- gas-phase dissociative electron attachment e⁻ + Ta(NtBu)F3 → Ta(NtBu)F2 + F⁻: r2SCAN-D4//ωB97X-D3(BJ) (remark: not checked against measurements) thermochemical threshold energy at 0 K 3.24 eV
- the gas-phase dissociative ionization e⁻ + CBr → C⁺ + Br + 2 e⁻: PBE0-D3(BJ)//ωB97X-D3(BJ) (remark: not checked against measurements) thermochemical threshold energy at 0 K 15.08 eV
- gas-phase ion-pair formation e⁻ + WO2Me2 → W(O)Me2⁺ + O⁻ + e⁻: ωB97M-V//ωB97X-D3(BJ) (remark: not checked against measurements) thermochemical threshold energy at 0 K 13.48 eV
- reaction SeHBr(g) + e⁻ → SeH⁺(g) + Br⁻(g) + e⁻: r2SCAN-D4//ωB97X-D3(BJ) (remark: not checked against measurements) thermochemical threshold energy at 0 K 8.64 eV
- gas-phase dissociative ionization e⁻ + ZnCl(OiPr) → Zn(OiPr)⁺ + Cl + 2 e⁻: PBE0-D3(BJ)//ωB97X-D3(BJ) (remark: not checked against measurements) thermochemical threshold energy at 0 K 12.46 eV
- gas-phase dissociative ionization e⁻ + FeCpCl(CO)2 → FeCp(CO)2⁺ + Cl + 2 e⁻: ωB97M-V//ωB97X-D3(BJ) (remark: not checked against measurements) thermochemical threshold energy at 0 K 9.90 eV
- the gas-phase ion-pair formation e⁻ + PCl2 → PCl⁺ + Cl⁻ + e⁻: B2GP-PLYP-D3(BJ)//ωB97X-D3(BJ) (remark: not checked against measurements) thermochemical threshold energy at 0 K 8.88 eV
- the gas-phase ion-pair formation e⁻ + Ta(NEt)Cl3 → Ta(NEt)Cl2⁺ + Cl⁻ + e⁻: B2GP-PLYP-D3(BJ)//ωB97X-D3(BJ) (remark: not checked against measurements) thermochemical threshold energy at 0 K 9.11 eV
- dissociative ionization of gaseous Ir(NH3) by electron impact yielding Ir⁺ + NH3 + 2 e⁻: ωB97M-V//ωB97X-D3(BJ) (remark: not checked against measurements; a ground state's spin is unsure) thermochemical threshold energy at 0 K 9.85 eV
- gas-phase dissociative electron attachment e⁻ + GaMe(OH)2 → GaMe(OH)⁻ + OH: r2SCAN-D4//ωB97X-D3(BJ) (remark: not checked against measurements) thermochemical threshold energy at 0 K 3.08 eV
- dissociative electron attachment to gas-phase GaFI2 yielding GaFI⁻ + I: ωB97M-V//ωB97X-D3(BJ) (remark: not checked against measurements) thermochemical threshold energy at 0 K -0.40 eV
- the gas-phase dissociative electron attachment e⁻ + HfF(NMe2)3 → HfF(NMe2)2 + NMe2⁻: r2SCAN-D4//ωB97X-D3(BJ) (remark: not checked against measurements) thermochemical threshold energy at 0 K 3.43 eV
- the gas-phase dissociative ionization e⁻ + PH2(OMe) → PH(OMe) + H⁺ + 2 e⁻: B2GP-PLYP-D3(BJ)//ωB97X-D3(BJ) (remark: not checked against measurements) thermochemical threshold energy at 0 K 16.78 eV
- gas-phase ion-pair formation e⁻ + SnF4(thf) → SnF4⁻ + THF⁺ + e⁻, thf: tetrahydrofuran: ωB97M-V//ωB97X-D3(BJ) (remark: not checked against measurements) thermochemical threshold energy at 0 K 7.82 eV
- gas-phase dissociative ionization e⁻ + Al(EtCp) → Al⁺ + EtCp + 2 e⁻: CCSD(T)//ωB97X-D3(BJ) (remark: not checked against measurements) thermochemical threshold energy at 0 K 9.92 eV
- the gas-phase ion-pair formation e⁻ + GeH(NMe2) → Ge(NMe2)⁺ + H⁻ + e⁻: B2GP-PLYP-D3(BJ)//ωB97X-D3(BJ) (remark: not checked against measurements) thermochemical threshold energy at 0 K 8.75 eV
- gas-phase dissociative ionization e⁻ + MoEtCl → MoEt⁺ (rearranged) + Cl + 2 e⁻: ωB97M-V//ωB97X-D3(BJ) (remark: not checked against measurements) thermochemical threshold energy at 0 K 10.99 eV
- dissociative electron attachment to gas-phase TiHF2 yielding TiHF⁻ + F: r2SCAN-D4//ωB97X-D3(BJ) (remark: not checked against measurements; a ground state's spin is unsure) thermochemical threshold energy at 0 K 5.81 eV
- the gas-phase dissociative electron attachment e⁻ + Y(SMe)3 → Y(SMe)2⁻ (rearranged) + SMe: ωB97M-V//ωB97X-D3(BJ) (remark: not checked against measurements) thermochemical threshold energy at 0 K 2.78 eV
- dissociative electron attachment to gas-phase SiBr3I yielding SiBr3⁻ + I: B2GP-PLYP-D3(BJ)//ωB97X-D3(BJ) (remark: not checked against measurements) thermochemical threshold energy at 0 K -0.10 eV
- gas-phase dissociative electron attachment e⁻ + GeH2Et2 → GeH2Et + C2H5⁻: ωB97M-V//ωB97X-D3(BJ) (remark: not checked against measurements) thermochemical threshold energy at 0 K 3.41 eV
- the gas-phase dissociative electron attachment e⁻ + tBuCl → tBu⁻ + Cl, parent molecule: tert-butyl chloride: ωB97M-V//ωB97X-D3(BJ) (remark: not checked against measurements) thermochemical threshold energy at 0 K 3.75 eV
- gas-phase dissociative ionization e⁻ + HfCl3(dmp) → HfCl3 + dmp⁺ (rearranged) + 2 e⁻, dmp: 3-dimethylaminopropyl: r2SCAN-D4//ωB97X-D3(BJ) (remark: not checked against measurements) thermochemical threshold energy at 0 K 9.01 eV
- gas-phase dissociative ionization e⁻ + Ir(MeCp)(CO)2 → Ir(CO)2 + MeCp⁺ + 2 e⁻: PBE0-D3(BJ)//ωB97X-D3(BJ) (remark: not checked against measurements; a ground state's spin is unsure) thermochemical threshold energy at 0 K 12.00 eV